Computed values

r2SCAN + dilute-defect thermodynamics with r2SCAN vibrations predicts that a vanadium-on-Si antisite defect in VSi$_2$ (P6$_2$22, no. 180) (remark: not checked against measurements) has a log₁₀ of the thermal-equilibrium defect concentration per lattice site at 400 °C at exact stoichiometry of -14.8, a log10 of the equilibrium defect site fraction (per lattice site) at 400 °C, 0.2 at.% Si excess of -33.0 and a log10 of the equilibrium defect site fraction (per lattice site) at 400 °C, 0.2 at.% V excess of -2.7. DFT-r2SCAN predicts that a single Ta adatom on C40 TaSi$_2$(11$\bar{2}$0) with mixed Si/Ta termination (ideal cut, lowest-energy termination) (remark: not checked against measurements; a lower path may exist; uses lower magnetic states in which it wasn't relaxed; this ideal face wouldn't be stable in equilibrium) has a Vineyard prefactor for hopping across [001] of 1.6 THz and a magnitude of the imaginary frequency at the saddle point, across [001] of 1.6 THz. PBE0-D3(BJ) gives the gas-phase reaction Ti(C5Me5)H(OMe)2 → Ti(C5Me5)(OMe) + MeOH (remark: not checked against measurements) a heat of reaction at 298 K (ΔH, negative if exothermic) of 232.0 kJ/mol and a ΔS$_{rxn}$ at 298 K and 1 bar of 197 J/(mol K). transition-state theory on rev-vdW-DF2//r2SCAN+rVV10 predicts that the reaction SiMe3(NMe2) → SiMe3* + NMe2* (SiMe3(NMe2) = (dimethylamino)trimethylsilane) on amorphous Ta2O5 with 4.7 OH per nm² (1.27 nm² cell, gas at 10 Pa) (remark: this method missed its lab check on sticking probabilities; one patch of a glass that a learned potential made; the slab has a lower form; with estimated vibrations) has a base-10 logarithm of the unimolecular rate constant from the adsorbed state in s⁻¹ at 250 °C of 6.9. PBE0-D3(BJ) predicts that the gas-phase reaction P(NMe2)3 → PH(NMe2)2 + MeN=CH2 has an absolute wavenumber of the transition state's imaginary normal mode of 839 cm^-1, an internuclear distance of the partially broken C-H bond in the activated complex of 2.005 Å, an internuclear distance of the partially broken P-N bond in the activated complex of 1.629 Å and a P···H separation in the TS structure for the nascent bond of 1.446 Å. r2SCAN with HSE06 band edges gives Sb on Hf's site in HfZrO4 (Cmmm) (remark: the host's gap may be too narrow; this method missed its lab check) an ε(+/−) − E$_v$ of 3.35 eV and an E$_c$ − ε(+/−) of 1.94 eV. transition-state theory on optB88-vdW//r2SCAN+rVV10 (no better than guessing on published processes) predicts that the initial uptake of bis(2,4-dimethylpentadienyl)ruthenium with no inhibitor on bare cubic TaN(100), distorted versus amorphous SiO2 with 4.1 OH per nm² (precursor at 10 Pa) (remark: r2SCAN+rVV10 missed its lab check on sticking probabilities; first steps on ideal surfaces, not a film's selectivity; one patch of a glass that a learned potential made; the slab has a lower form; this approach missed its lab check on selectivity; uptake on SiO2 is rough; uptake on TaN(100) may be too high) has a lg of the uptake rate on TaN(100) relative to that on SiO$_2$, at 250 °C of 4.6 and a lg of the uptake rate on TaN(100) relative to that on SiO$_2$, at 350 °C of 4.3. PBEsol (partly with r2SCAN force constants) + T-matrix and Boltzmann transport gives Sb on the Ge site (Sb$_{\mathrm{Ge}}$) in zinc-blende GeSi (ordered model, charge +1, no free-carrier scattering) (remark: the same calculation in r2SCAN missed its lab check on dopants that give free carriers; the real, disordered material conducts heat much less well) a lattice thermal conductivity κ$_L$ (300 K, 1e17 defects/cm³) of 109 W/(m K), a lattice thermal conductivity at room temperature for a defect concentration of 1 × 10¹⁸ cm⁻³ of 108 W/(m K), a lattice thermal conductivity (LTC) with 1 × 10^19 defects/cm^3 at room temperature of 99.9 W/(m K), a phonon thermal conductivity at room temperature and a defect density of 1 × 10²⁰ cm⁻³ of 67.9 W/(m K) and a lattice part of the thermal conductivity at room temperature with 1 × 10²¹ defects per cm³ of 30.2 W/(m K). rev-vdW-DF2 gives Si$_2$/Ir(211) (remark: some starts fell apart, so it may be short-lived) a Bader charge on the adsorbate (net) of 1.53 e, an adsorption-induced work function shift Δφ for a surface area of 1.09 nm² per adsorbate of -0.19 eV and a harmonic ν$_{max}$ of the adsorbate of 376 cm^-1. LAK on r2SCAN geometries gives an O atom (bonded to 3 In and 1 Zn at 1.92 to 2.48 Å) in amorphous oxide with a metal composition of In:Ga:Zn = 5:1:3 (defect-free, quenched sample 2) (remark: such values missed their lab check; a learned potential made the glass) a ¹⁷O quadrupole coupling C_Q (eQV_zz/h) of 2.62 MHz. DFT (LDA) gives polar orthorhombic (Pca21) Hf0.5Zr0.5O2 with Pb on 3.12% of the cation sites and compensating vacancies on 1.56% of the O sites (stress-free, one quasi-random Zr16Hf15PbO63 cell) (remark: not checked against measurements) a cell parameter a of 5.212 Å, a lattice parameter b of 4.994 Å and a cell parameter c of 5.032 Å. PBE0-D3(BJ)/SMD//B3LYP-D4 predicts that Si–Si bond cleavage by aqueous F⁻ at the (100)-like SiH(OH)-Si edge site of the H-terminated Si10 cage cluster (3 further explicit waters, etchant at 1 mol/L, associative path) (remark: this method missed its lab check; no saddle was found, so a constrained structure stands in for it) has a G(TS2) − G(separated reactants) for the Si–Si bond-breaking step at 25 °C of 46.7 kJ/mol. PBEsol with a finer k-mesh on r2SCAN+rVV10 geometries predicts that a short-circuited Pt(001)/PbTiO$_3$(001)/Pt(001) capacitor with a tetragonal P4mm film (17 cation planes thick, ending in PbO, fcc Pt strained to fit the film, abrupt single-domain model, with Sr in place of all the outermost cations at its top interface, at the top electrode) (remark: the same calculation in r2SCAN+rVV10 missed its lab check; carriers spilled into the film in r2SCAN+rVV10, so barriers and fields reflect a pinned band edge, not the interface; includes any change in the interface's bonding) has a change in electron Schottky barrier height on polarization reversal (P away from minus toward the electrode) of 1.57 eV. HSE06 on r2SCAN geometries gives an O atom (bonded to 3 In and 1 Zn; 3.44 Å from the defect) at interstitial H (charge -1; as a hydroxyl; nearest metals In at 2.5 Å, Zn at 2.6 Å, In at 2.7 Å, In at 2.7 Å and In at 3.0 Å) in amorphous In-Ga-Zn oxide (In:Ga:Zn = 4:1:1) (remark: such values missed their lab check; a learned potential made the glass; it may ionize in a larger cell; metals trap two of the electrons, and in HSE06 such forms are almost never as stable as charge +1) a ¹⁷O quadrupole coupling C_Q (eQV_zz/h) of 2.81 MHz. DFT-r2SCAN gives oxygen interstitial (O_i) in amorphous In-Zn oxide with In:Zn = 2:1 (charge -2, as an oxide ion, with O bonded to In at 2.11 Å, In at 2.14 Å, In at 2.17 Å, In at 2.27 Å) (remark: a learned potential made the glass) a highest local vibrational mode frequency of the defect (harmonic, frozen host) of 562 cm^-1 and a Bader charge of that O of -1.29 e. r2SCAN+rVV10 gives Mg and Zr co-doped wurtzite GaN (8.33% and 8.33% of cation sites, respectively) ((0001) film at -2% biaxial strain, one quasi-random Ga40Mg4Zr4N48 cell) a cell volume normalized per cation site of 22.86 Å³, a c/a of 1.661, an internal parameter u averaged over the cell of 0.3743 and an average biaxial film stress σ$_f$ (compressive negative) of -8.2 GPa. PBE0-D3(BJ) gives the gas-phase reaction NbCl5(NH3) → NbCl5 + NH3 (remark: not checked against measurements) an enthalpy of bond dissociation at 298 K of 104.7 kJ/mol and a ΔS$_{rxn}$ at 298 K and 1 bar of 115 J/(mol K). DFT-r2SCAN gives a free-standing (001) slab, 0.59 nm thick, of NbAs (I4$_1$md, no. 109) (4 atomic layers, unlike faces with the top one Nb-terminated, 300 K, current along the less conductive in-plane <100> axis) (remark: not checked against measurements; magnetic here, unlike the bulk, perhaps spuriously) a G$_{ball}$/W of 2.31 G₀/nm, a Sharvin conductance per unit area of 0.303 ×10¹⁵ S/m², a ballistic conductance per area normalized to the bulk value of 6.01, a CRTA conductivity divided by the bulk value at identical τ of 3.91 and a G↑/(G↑ + G↓) in the ballistic limit (↑ = majority spin) of 51 %. rev-vdW-DF2 predicts that substitutional F at the Co site 2.1 Å below the Al/Co-terminated CoAl(110) surface (F relaxes off the site) (remark: this method missed its lab check on pure metals; metastable, as the impurity lies over 1 eV lower away from the site) has an E$_{sub}$ (F from HF(g) − ½ H$_2$(g), Co to FM bulk Co) of 1.82 eV and an E$_{segr}$ from a like site at 4.1 Å depth to this site (negative if exothermic) of -0.55 eV. transition-state theory on r2SCAN+rVV10 (no better than guessing on published processes) gives the initial uptake of Hf(NO3)4 with no inhibitor on bare Cu(111) versus β-Si$_3$N$_4$(0001) with 6.0 OH and 6.0 NH per nm² (precursor at 10 Pa) (remark: this method missed its lab check on sticking probabilities; first steps on ideal surfaces, not a film's selectivity; the slab has a lower form; this approach missed its lab check on selectivity; uptake on Cu(111) may be too high; uptake on hydroxylated Si3N4 may be too high) a base-10 logarithm of the Cu(111)-to-hydroxylated-Si$_3$N$_4$ uptake rate ratio at 150 °C of 0.0, a base-10 logarithm of the Cu(111)-to-hydroxylated-Si$_3$N$_4$ uptake rate ratio at 250 °C of 1.0 and a base-10 logarithm of the Cu(111)-to-hydroxylated-Si$_3$N$_4$ uptake rate ratio at 350 °C of 1.2. r2SCAN on HSE06 geometries gives B on Si's site next to In on Si's site in diamond cubic Si (Fd-3m) (charge -1, spin 1/2, about C3v symmetry, nucleus: Si with 3 Si at 2.32 to 2.35 Å and 1 In at 2.56 Å, 4.19 Å from the atom with the most spin, mean of 3 alike) a spin density integrated over the atom's Voronoi cell of 0.021 electrons. r2SCAN+rVV10 predicts that a freestanding ZrO$_2$ membrane with (100) faces and 6 cation layers, derived from the polar oIII polymorph (Pca2_1) (polar axis c, 1×2 cell, bare, doped with 1 Ge for Zr per 51 Å² cell, dopants in the middle layers) (remark: not checked against measurements; includes the doped film's leaving its phase; the k-mesh can miss a band edge) has an average ionization potential of the two surfaces of 7.62 eV, a χ (mean of both faces) of 3.68 eV and a calculated band-gap energy (counting any surface states) of 3.94 eV. r2SCAN with a full core hole gives an O atom (neighbours Ga at 1.96 Å (which has 5 O), In at 2.07 Å (5 O), In at 2.12 Å (6 O); 3.97 Å from the defect) at an O vacancy (charge 0; the missing O was bonded to 2 Ga and 1 Zn; nearest metals Zn at 1.6 Å, Ga at 1.6 Å, Ga at 1.6 Å, Ga at 3.1 Å and Ga at 3.3 Å) in amorphous oxide with a metal composition of In:Ga:Zn = 1:2:1 (1 eV broadening, energy scale calibrated to ZnO's measured peak) (remark: such values missed their lab check; a learned potential made the glass) an O K-edge onset energy (σ = 0.25 Mb) of 530.54 eV, an absorption-weighted mean photon energy ⟨E⟩ at the O K edge from 528 to 548 eV of 538.47 eV, an O K-edge NEXAFS peak position (1st of 5) of 533.8 eV, an E$_{peak}$ (O K-edge XAS, 2nd of 5 peaks) of 535.7 eV, an energy position of peak 3 of 5 in the O K-edge absorption spectrum of 538.4 eV and an energy of the 4th of 5 peaks in the oxygen K-edge X-ray absorption spectrum of 541.3 eV. r2SCAN+rVV10 predicts that (benzene)(1,3-cyclohexadiene)ruthenium adsorbed on 4H-SiC(0001), with one OH on each top Si atom (coverage 1.02 per nm², intact) (remark: an idealized termination) has a distortion energy of the surface on adsorption of 0.02 eV, an E$_{def}$(adsorbate) of 0.01 eV, an adsorbate-surface interaction energy E$_{int}$ at the adsorbed geometry of -0.60 eV and a nonlocal correlation contribution to the adsorption energy (dispersion) of -0.46 eV.